According to GGA-PBEsol, MgFeO3 in No. 148 ([0001] axis strained uniaxially by +2%) has an atomic volume of 10 Å^3/atom.

According to PBE+U, Gd3Ni13C2 in No. 191 has an atomic volume of 13 Å^3/atom.